* Ga<sub>2</sub>CrNb<sub>6</sub> [P31m], cadmium-for-gallium substitution, 1 in every 6 substituted: GGA-PBEsol substitution energy E<sub>sub</sub> 2.1 eV
* wurtzite AlN [P63mc], Nb substituting for Al, 1 in 24: HSE (remark: doubtful: it includes the strain energy of another functional's geometry) substitution energy E<sub>sub</sub> 3.8 eV
* SnNbS<sub>3</sub>Se [P3m1], arsenic-for-sulfur substitution (site 6 of 6), 1 in every 18 substituted: SevenNet-0 (machine-learned potential) (remark: doubtful: it includes the strain energy of another functional's geometry) substitution energy E<sub>sub</sub> 1.1 eV
* BiGa<sub>3</sub> [P4mm], indium-for-bismuth substitution, 1 in every 8 substituted: GGA-PBEsol (remark: doubtful: it relaxed to a cell whose proportions differ from the given one's by over 8%) substitution energy E<sub>sub</sub> 0.0 eV
* tetragonal zinc orthotitanate, scandium-for-titanium substitution, 1 in every 4 substituted: vdW-DF2 (remark: doubtful: it includes the strain energy of another functional's geometry) substitution energy E<sub>sub</sub> 1.1 eV
* La2Au4GaGe3 [P-4m2], Tl substituting for Ga, 1 in 4: r²SCAN+SOC (remark: doubtful: it includes the strain energy of another functional's geometry) substitution energy E<sub>sub</sub> 1.0 eV
* MgCd2Zn3S6 [P3m1], Se substituting for S (site 3 of 6), 1 in 24: HSE (remark: doubtful: it includes the strain energy of another functional's geometry) substitution energy E<sub>sub</sub> 0.2 eV
* AgCNS [Pnnm], selenium-for-nitrogen substitution, 1 in every 8 substituted: vdW-DF-cx (remark: doubtful: it includes the strain energy of another functional's geometry) substitution energy E<sub>sub</sub> 2.3 eV
* Pd<sub>3</sub>YS<sub>4</sub> [Pm-3n], bromine-for-sulfur substitution, 1 in every 16 substituted: r²SCAN substitution energy E<sub>sub</sub> 0.9 eV
* elemental silver (Ag), substitutional zirconium dopant, 1 in every 27 substituted: PET-OMat-S (machine-learned potential) substitution energy E<sub>sub</sub> 0.3 eV
* Sn<sub>3</sub>La<sub>5</sub>I [P6<sub>3</sub>/mcm], selenium-for-iodine substitution, 1 in every 4 substituted: HSE substitution energy E<sub>sub</sub> -1.8 eV
* GaIn<sub>3</sub>PAs<sub>3</sub> [P3m1], tellurium-for-arsenic substitution (next to 3 Ga and 1 In), 1 in every 12 substituted: HSE (remark: doubtful) substitution energy E<sub>sub</sub> 0.7 eV
* TiPdZn2 [F-43m], Cu substituting for Pd, 1 in 8: DFT-LDA (remark: doubtful: it includes the strain energy of another functional's geometry) substitution energy E<sub>sub</sub> 0.9 eV
* Ge<sub>3</sub>Si<sub>3</sub>C<sub>4</sub> [Imm2], gallium-for-germanium substitution (site 1 of 3), 1 in every 15 substituted: r²SCAN+rVV10+SOC (remark: doubtful: it includes the strain energy of another functional's geometry) substitution energy E<sub>sub</sub> -1.1 eV
* Cd<sub>2</sub>SSe [Pmm2], gallium-for-cadmium substitution (site 5 of 6), 1 in every 16 substituted: GGA-PBEsol substitution energy E<sub>sub</sub> 0.7 eV
* Ni<sub>2</sub>Fe<sub>2</sub>Mn [R-3m], gallium-for-iron substitution, 1 in every 14 substituted: SevenNet-l3i5 (machine-learned potential) substitution energy E<sub>sub</sub> -0.4 eV
* VPd3 [Pm-3m], Al substituting for Pd, 1 in 24: HSE (remark: doubtful: it includes the strain energy of another functional's geometry) substitution energy E<sub>sub</sub> -4.0 eV
* C15 NbCr2 [Fd-3m], Au substituting for Nb, 1 in 8: r²SCAN substitution energy E<sub>sub</sub> 0.7 eV
* AlIn<sub>4</sub>P<sub>3</sub>As<sub>2</sub> [Cm], selenium-for-arsenic substitution, 1 in every 6 substituted: r²SCAN+SOC substitution energy E<sub>sub</sub> 0.5 eV
* VNb<sub>4</sub>C<sub>2</sub>N<sub>3</sub> [P3m1], iron-for-vanadium substitution, 1 in every 4 substituted: MACE-MPA-0 (machine-learned potential) substitution energy E<sub>sub</sub> 1.4 eV
* PtPdCuSn [I-4m2], Ni substituting for Pt, 1 in 8: GGA-PBEsol substitution energy E<sub>sub</sub> 0.6 eV
* Cr3C2 [Cmcm], Si substituting for C (6-fold site), 1 in 12: BEEF-vdW (remark: doubtful: it includes the strain energy of another functional's geometry) substitution energy E<sub>sub</sub> 3.5 eV
* PtIrSi<sub>4</sub> [Fddd], gallium-for-silicon substitution, 1 in every 16 substituted: BEEF-vdW (remark: doubtful: it includes the strain energy of another functional's geometry) substitution energy E<sub>sub</sub> 0.0 eV
* silicon-III, substitutional palladium dopant, 1 in every 64 substituted: r²SCAN+rVV10 substitution energy E<sub>sub</sub> 0.1 eV
* AlAgZr<sub>2</sub> [P4/mmm], thallium-for-aluminum substitution, 1 in every 8 substituted: GGA-PBEsol substitution energy E<sub>sub</sub> 0.9 eV
* CoHfF6 [Fm-3m], Cr substituting for Co, 1 in 4: r²SCAN (remark: doubtful: the run may have ended in a false, metastable or unconverged electronic or spin state) substitution energy E<sub>sub</sub> -2.3 eV
* Ag<sub>2</sub>Au [Immm], copper-for-gold substitution, 1 in every 9 substituted: r²SCAN+SOC (remark: doubtful: it includes the strain energy of another functional's geometry) substitution energy E<sub>sub</sub> 0.5 eV
* Sc4Ga3Ge [Pmm2], Si substituting for Ga (site 1 of 3), 1 in 12: HSE substitution energy E<sub>sub</sub> -0.5 eV
* Zn<sub>3</sub>Se<sub>2</sub>Te [I-4m2], arsenic-for-selenium substitution, 1 in every 10 substituted: vdW-DF3-opt2 (remark: doubtful: it includes the strain energy of another functional's geometry) substitution energy E<sub>sub</sub> 1.8 eV
* Ag<sub>3</sub>PdBa<sub>4</sub> [Pmm2], indium-for-palladium substitution, 1 in every 4 substituted: HSE substitution energy E<sub>sub</sub> 0.5 eV
* tetragonal lanthanum vanadate, antimony-for-vanadium substitution, 1 in every 6 substituted: r²SCAN+rVV10 (remark: doubtful: it includes the strain energy of another functional's geometry) substitution energy E<sub>sub</sub> 4.9 eV
* Cr3Si-type SnMo<sub>3</sub>, platinum-for-molybdenum substitution, 1 in every 24 substituted: r²SCAN substitution energy E<sub>sub</sub> 0.7 eV